Calculated properties

With r2SCAN, we obtain for the (100) surface of Cs2NaInF6 [Fm-3m] a surface energy σ of 0.4 J/m2. Calculations on the (010) surface of Co₂Be₃ [Cmcm] with r2SCAN yield a surface energy σ of 2.4 J/m2.